r2SCAN on r2SCAN+rVV10 geometries gives a surface Cu atom (bonded to 8 Cu, and to Xe of the adsorbate; level with the adsorbate-free surface's top heavy atom) beside reacted XeF2 (split into Xe (on Cu) and 2 × F (on Cu)) on pristine Cu(100) (adsorbed at a surface density of 0.99 × 10¹⁴ per cm²) (remark: other products may be lower) a Bader charge of Cu (ground state) of 0.05 e and a Bader charge of Cu (with the core hole, counting its charge) of 0.52 e.